{"formula": "trigonal PdTe3 (0001) surface", "sg": "P-3m1", "xc": "r²SCAN+rVV10", "work function Φ [eV]": 4.87}
{"formula": "triclinic Cr19O48", "sg": "P-1", "xc": "r²SCAN+U", "mean atomic volume [Å3/atom]": 15.6}
{"formula": "monoclinic NaAlSe2 (11-1) surface", "sg": "Cc", "xc": "r2SCAN", "surface energy per unit area [J/m^2]": 0.40}
{"formula": "tetragonal Rb2V3O8", "sg": "P4bm", "xc": "r2SCAN", "formation energy per atom [eV per atom]": -2.59}
{"formula": "tetragonal Mn4NiTe2", "sg": "I4/mcm", "xc": "r2SCAN", "K0 [GPa]": 56}
{"formula": "K2Sn2O3", "sg": "P42/nnm", "xc": "r2SCAN", "density ρ [g/cm^3]": 4.05, "energy above the convex hull of competing phases [meV/atom]": -50, "cohesive energy per atom [eV per atom]": 3.96, "lab value": "K2Sn2O3 (rhombohedral, R-3m): density 3.98 g/cm³"}
{"formula": "orthorhombic CsC2As", "sg": "Cmcm", "xc": "r2SCAN", "K0 [GPa]": 42}
{"formula": "rhombohedral Ni7Zn6Ge2 (0001) surface", "sg": "R-3m", "case": "slab: large", "xc": "r2SCAN", "H adsorption energy (r2SCAN) [eV]": -0.09, "adsorption energy of CO calculated with the r²SCAN functional [eV]": -1.03, "r2SCAN adsorption energy of H relative to that of CO [eV]": 0.95}